{"formula": "elementary step C2H2* + O* → CHC* + OH* on Ir(100)", "xc": "harmonic transition-state theory on optB88-vdW//rev-vdW-DF2", "remark": "the same calculation in rev-vdW-DF2 missed its lab check on barriers", "200 °C forward rate constant per site at unit coverages, log10(k/s⁻¹)": -0.5, "300 °C forward rate constant per site at unit coverages, log10(k/s⁻¹)": 1.9, "400 °C forward rate constant per site at unit coverages, log10(k/s⁻¹)": 3.5, "log10 kb (s⁻¹ per site, unit coverages) at 300 °C": 3.6}
{"formula": "surface reaction CF2C(O)CC(CF3)O* → CF3C(O)CC(CF)O* + F* over θ-CuAl2(101) (Al/Cu termination)", "xc": "harmonic transition-state theory on rev-vdW-DF2", "remark": "this method missed its lab check on barriers; the surface itself rearranges", "200 °C forward rate constant, log10(k/s⁻¹)": 7.8, "300 °C forward rate constant, log10(k/s⁻¹)": 8.7, "400 °C forward rate constant, log10(k/s⁻¹)": 9.3, "log10 kb (s⁻¹ per site, unit coverages) at 300 °C": -4.2}
{"formula": "transfer of the cyclo-CH2CH2CHCHCH2CHCHCH ligand from the Rh adatom of Rh(cyclo-CH2CH2CHCHCH2CHCHCH)* to the Rh(100) surface", "xc": "harmonic transition-state theory on rev-vdW-DF2", "remark": "this method missed its lab check on barriers; DFT didn't follow the whole path", "200 °C forward rate constant, log10(k/s⁻¹)": 1.9, "300 °C forward rate constant, log10(k/s⁻¹)": 3.7, "400 °C forward rate constant, log10(k/s⁻¹)": 5.0, "log10 kb (s⁻¹ per site, unit coverages) at 300 °C": 1.9}
{"formula": "MoO2Br2* dissociation to MoOBr2* + O* on B/Mo(321) with 16.2 B atoms/nm²", "case": "1.11 nm² cell", "xc": "harmonic transition-state theory on RPBE//rev-vdW-DF2", "remark": "it may split as it lands; the barrier may be too high, as the path starts above the reactants' lowest state; the surface itself rearranges; the layer rearranges into a higher form than its reference, and a lower one may exist; the search may have missed a lower arrangement of the layer; a lower path, on which other bonds change too, may exist; may be too fast, as any rise to the separated fragments isn't counted; further bonds break past the saddle", "200 °C forward rate constant, log10(k/s⁻¹)": -1.5, "300 °C forward rate constant, log10(k/s⁻¹)": 1.1, "400 °C forward rate constant, log10(k/s⁻¹)": 3.0}
{"formula": "the reaction CH3CH2I* → C2H5* + I* on Ru(0001) precovered with 1.3 PhEt per nm²", "case": "1.59 nm² cell, PhEt: ethylbenzene", "xc": "harmonic transition-state theory on RPBE//rev-vdW-DF2", "200 °C forward rate constant, log10(k/s⁻¹)": 9.3, "300 °C forward rate constant, log10(k/s⁻¹)": 10.0, "400 °C forward rate constant, log10(k/s⁻¹)": 10.5, "log10 kb (s⁻¹ per site, unit coverages) at 300 °C": -0.8}
{"formula": "CHNC(ads) → CH(ads) + CN(ads) on mixed-terminated (Co/Si) CoSi2(110)", "xc": "harmonic transition-state theory on optB88-vdW//rev-vdW-DF2", "remark": "the same calculation in rev-vdW-DF2 missed its lab check on barriers", "200 °C forward rate constant, log10(k/s⁻¹)": 2.6, "300 °C forward rate constant, log10(k/s⁻¹)": 4.6, "400 °C forward rate constant, log10(k/s⁻¹)": 5.9, "log10 kb (s⁻¹ per site, unit coverages) at 300 °C": 2.8}
{"formula": "CH2CH(ads) → CH2(ads) + CH(ads) on mixed-terminated (Al/Ru) RuAl(110)", "xc": "harmonic transition-state theory on r2SCAN+rVV10//rev-vdW-DF2", "remark": "the same calculation in rev-vdW-DF2 missed its lab check on barriers; the slab's lower magnetic state isn't used", "200 °C forward rate constant, log10(k/s⁻¹)": 4.1, "300 °C forward rate constant, log10(k/s⁻¹)": 5.7, "400 °C forward rate constant, log10(k/s⁻¹)": 6.8, "log10 kb (s⁻¹ per site, unit coverages) at 300 °C": 1.1}